DFT results

- NbSiC2 (P63mc, No. 186), neutral C on the Si site, 32-atom cell: LDA mean outward shift of the defect site's first shell of neighbours -0.235 Å, largest shift of a host atom 0.360 Å
- Sn2Si3C4Ge (P1): PBE formation energy 0.35 eV per atom
- TaNb2WC2 (P3m1, No. 156): LDA density of states within about 0.4 eV of the Fermi level 0.379 states/eV per atom
- AlCu (R-3m, No. 166), substitutional Cd impurity at the Al site, 1 in 16: PBEsol substitution energy 0.78 eV
- Li2ZnGe2O6 (P2, No. 3): r2SCAN hole mass (harmonic mean over directions) 3.790 m_e
- C15 HfZn2 (Fd-3m), neutral Zn vacancy, 24-atom cell: PBE (remark: doubtful) density of states within about 0.4 eV of the Fermi level 0.942 states/eV per atom
- Si3C (P-4m2), neutral C vacancy, 32-atom cell: PBE density of states within about 0.4 eV of the Fermi level 0.212 states/eV per atom
- WMoN (110) surface (Imma, No. 74), 4.5 Å film: PBE mean distance to the nearest neighbour 1.991 Å, distance between the film's outermost nuclei 3.262 Å, shortest distance between two atoms 1.938 Å